| compound | case | functional | remark | result |
|---|---|---|---|---|
| In-Ga-Zn oxide (amorphous, 2:1:2 metal atomic ratio) | O atom (bonded to 1 In, 1 Ga and 1 Zn; 2.46 Å from the defect) at interstitial H (charge +1; as a hydroxyl; nearest metals Zn at 2.3 Å, Ga at 2.5 Å, Zn at 2.5 Å, In at 2.7 Å and Ga at 2.9 Å) | HSE06 on r²SCAN geometries | such values missed their lab check; a learned potential made the glass | C_Q (e²qQ/h) of ¹⁷O 5.60 MHz |
| polar Pca2₁ HfO<sub>2</sub> with cation-site fractions of 6.25% La and 6.25% Nb | (001) film at +2% biaxial strain, one quasi-random Hf28La2Nb2O64 cell | r²SCAN+rVV10 | - | average Bader charge of Nb 2.87 e |
| surface reaction Ru(CH3)Cl3(ads) + H(ads) → RuCl3(ads) + CH4(ads) on Al/Ru-terminated RuAl(110) | - | optB88-vdW//rev-vdW-DF2 | the same calculation in rev-vdW-DF2 missed its lab check; the saddle is only one stage's, and another may be higher; DFT didn't follow the whole path | E<sub>a</sub> relative to separately adsorbed reactants 0.89 eV |
| amorphous In-Zn oxide (In:Zn = 5:1) | O atom (neighbours In at 2.07 Å (which has 5 O), In at 2.15 Å (6 O), In at 2.18 Å (6 O); 2.62 Å from the defect) at an O vacancy holding one H (charge -1; as H on metal; the missing O was bonded to 4 In; nearest metals In at 1.7 Å, In at 2.4 Å, In at 2.4 Å, In at 2.8 Å and Zn at 3.4 Å) | r²SCAN ΔSCF | not checked against measurements; a learned potential made the glass; metals trap two of the electrons, and in HSE06 such forms are almost never as stable as charge +1; without the cell's charged background, about 0.2 eV higher per unit of positive charge | O 1s BE shift vs. mean O BE of the defect-free film -0.51 eV |